Computed values

Crystal; Symmetry; System; Functional; Remark; Result; expt.
triclinic Li3Te4TaO12; P1; -2.25% biaxial strain in the (001) plane, other dimensions held; PBE; -; "mean nearest-neighbour distance 1.916 Å; shortest center-to-vertex distance in the Li coordination polyhedron 1.883 Å; d_max from Li to its first coordination shell 2.046 Å"; -
trigonal SnWS3Se; P3m1; -1% biaxial strain in the (0001) plane; r2SCAN+D3(BJ); -; "lattice parameter along the a axis 3.368 Å; c 12.45 Å; volumetric mass density 6.483 g/cm3; mean nearest-neighbour distance 2.508 Å; shortest center-to-vertex distance in the Sn coordination polyhedron 2.533 Å; d_max from Sn to its first coordination shell 2.538 Å"; -
tetragonal SrHfSb2S2; P4mm; -; PBE; -; formation energy -0.98 eV per atom; -
rhombohedral In4NAs3; R3m; +2.4% biaxial strain in the (10-10) plane, other dimensions held; LDA; -; "mean nearest-neighbour distance 2.452 Å; shortest center-to-vertex distance in the N coordination polyhedron 2.156 Å; d_max from N to its first coordination shell 2.463 Å"; -
tetragonal Sr2TiSnO6; I4/m; +3% uniaxial strain along [001]; PBE; doubtful; harmonic mean of the directional hole effective masses 1.633 m₀; -
rock-salt SrS; Fm-3m; -; PBE; -; "volumetric mass density 3.569 g/cm3; mean nearest-neighbour distance 3.031 Å; lattice parameter along the a axis 6.062 Å; average nearest-neighbor distance at the 6-coordinate S site 3.031 Å"; density 3.7 g/cm³ (cubic, 288 K), a = 6.019 Å
tetragonal Ba3Sc2O6; I4/mmm; on the lattice of Ba3In2O6; LDA; -; harmonic mean of the directional hole effective masses 1.369 m₀; -
rhombohedral TlLuTe2; R-3m; on the lattice of TlSbTe2; PET-OMat-S (machine-learned potential); -; bulk modulus B_0 29 GPa; -
TiAs; Fm-3m; -; MACE-MPA-0 (machine-learned potential); -; atomic volume 16.9 Å³ per atom; -
Mo2Te3S; -; sheet; HSE06@PBE; doubtful; ionization energy 4.88 eV; -
cubic Laves phase MgCu2; -; -1.5% biaxial strain in the (111) plane; PET-OMAD-S (machine-learned potential); -; "strain energy E_s 3.696 meV per atom; average in-plane normal stress (+ tensile, − compressive) -2.928 GPa"; -
HgZnS2; Cm; -; PBEsol+D3(BJ); -; harmonic mean of the directional hole effective masses 0.264 m₀; -
LuScB2S6; R-3; -; PET-OMat-S+D3(BJ) (machine-learned potential); -; "C44 33.99 GPa; Poisson's ratio (Hill) 0.324; longitudinal sound speed in the polycrystalline material 5.589 km s⁻¹; polycrystalline transverse sound velocity 2.855 km s⁻¹; Debye temperature derived from elastic moduli 353.4 K"; -
B1 CdSe; -; started as Pmmn; PBE+D3(BJ); doubtful; average DOS within approximately ±0.4 eV of the Fermi level 0.168 states/eV per atom; -
tetragonal PbGeC2; P-4m2; on the lattice of PbSiC2; PET-OMAD-S (machine-learned potential); without LO-TO splitting; highest-frequency Γ mode without LO–TO splitting 705 1/cm; -
hexagonal Al2NP; P-6m2; -; r2SCAN+rVV10; -; calculated lowest direct band-gap energy E_dir 1.274 eV; -